Calculated properties

We ran DFT-PBEsol on Sn4BiAsP (P21/m) and found that its density of states within about 0.4 eV of the Fermi level is 0.411 states/eV per atom and its energy of mixing from Sn4BiP2 and Sn4BiAs2 in the R-3m structure is 1.922 meV/atom.
When a tantalum-on-niobium substitution in tetragonal Ti₂NbMo₅ (I4/mmm) (1 in every 4 substituted) is calculated with r2SCAN+SOC, the density of states within about 0.4 eV of the Fermi level is 0.990 states/eV per atom.
When orthorhombic CdZnSSe(100) surface (Pmn2₁) (14.2-Å-thick slab) is calculated with PET-OMAD-S (machine-learned potential), the surface energy is 0.35 J/m².
When a cobalt-on-nickel substitution in cubic Mo₇Ni (Im3̄m) (1 in every 4 substituted) is calculated with TM (remark: doubtful), the net spin moment of the cell is 2.179 μB.
When a germanium-on-tin substitution in kesterite Cu₂ZnSnSe₄ (I4̄) (1 in every 4 substituted) is calculated with DFT-HSE06 (remark: doubtful: it includes the strain energy of another functional's geometry), the substitution energy is 0.31 eV.
When the (100) surface of HgZn4S4Se (Imm2) (5.8 Å film) is calculated with DFT-r2SCAN, the electron affinity is 3.91 eV.
When a chlorine-on-oxygen substitution in fluorite UO₂ (1 in every 16 substituted) is calculated with PBEsol+U (remark: doubtful), the spin polarisation near the Fermi level is 99.90 %.
We ran PET-OMat-S (machine-learned potential) on tetragonal BeHg₃S₄ (I4̄2m) and found that its elastic constant C44 is 33.19 GPa, its Poisson's ratio (Hill average) is 0.318, its longitudinal speed of sound in a polycrystal is 3.683 km/s, its transverse speed of sound in a polycrystal is 1.902 km/s and its elastic Debye temperature is 222.8 K.